{"formula": "Na4HfTe4", "sg": "I-42m", "xc": "HSE06", "calculated least direct gap [eV]": 2.99, "calculated band gap with spin-orbit coupling [eV]": 2.74, "calculated least direct gap with spin-orbit coupling [eV]": 2.87}